Calculated properties

formula & space group & system & method & remark & result \\
\hline
hexagonal Ag$_3$RuNb$_2$ & P6$_3$/mmc & - & mBEEF & - & D(E) averaged from about 0.4 eV below to about 0.4 eV above E$_F$ 0.940 states/eV per atom \\
monoclinic Mn$_5$V$_4$O$_{12}$ & C2/c & - & DFT-PBEsol & - & D(E) averaged from about 0.4 eV below to about 0.4 eV above E$_F$ 0.646 states/eV per atom; near-E$_F$ spin polarization 59.99 %; largest local spin magnetic moment μ$_{spin}$ 3.737 μB \\
V3IrRh & I4mm & - & optPBE-vdW & - & D(E) averaged from about 0.4 eV below to about 0.4 eV above E$_F$ 1.028 states/eV per atom \\
cubic CoBa$_2$PO$_6$ & Fm$\bar{3}$m & spins alternating (001) planes & DFT (LDA) & - & D(E) averaged from about 0.4 eV below to about 0.4 eV above E$_F$ 0.408 states/eV per atom; largest local spin magnetic moment μ$_{spin}$ 2.633 μB \\
LuAu2Sn & Fm-3m & - & hybrid DFT (HSE06) & - & D(E) averaged from about 0.4 eV below to about 0.4 eV above E$_F$ 0.294 states/eV per atom \\
In5SbTe9 & P31m & - & optB88-vdW & - & D(E) averaged from about 0.4 eV below to about 0.4 eV above E$_F$ 0.364 states/eV per atom \\
cubic Ga$_{12}$Nb & Im$\bar{3}$ & - & DFT-PBEsol & - & D(E) averaged from about 0.4 eV below to about 0.4 eV above E$_F$ 0.426 states/eV per atom \\
tetragonal Ru$_2$ScZr$_2$Mg & I4/mmm & - & DFT (r2SCAN) & - & D(E) averaged from about 0.4 eV below to about 0.4 eV above E$_F$ 0.552 states/eV per atom; total-energy difference E − E(ordered I4mm) -10.12 meV atom⁻¹ \\
SrCaCuO2F2 & Cmcm & - & hybrid DFT (HSE06) & - & D(E) averaged from about 0.4 eV below to about 0.4 eV above E$_F$ 0.084 states/eV per atom \\
Ti2WMoCo8 & P3m1 & - & DFT (r2SCAN) & doubtful & D(E) averaged from about 0.4 eV below to about 0.4 eV above E$_F$ 1.091 states/eV per atom; near-E$_F$ spin polarization -35.25 %; largest local spin magnetic moment μ$_{spin}$ 1.777 μB \\
rhombohedral Cr$_3$Ti$_2$Zr$_2$N$_7$ & R3m & - & DFT (r2SCAN) & - & D(E) averaged from about 0.4 eV below to about 0.4 eV above E$_F$ 0.259 states/eV per atom; near-E$_F$ spin polarization -24.69 %; largest local spin magnetic moment μ$_{spin}$ 2.509 μB \\
NbGa2O4 & Imma & - & DFT (r2SCAN) & - & D(E) averaged from about 0.4 eV below to about 0.4 eV above E$_F$ 0.488 states/eV per atom \\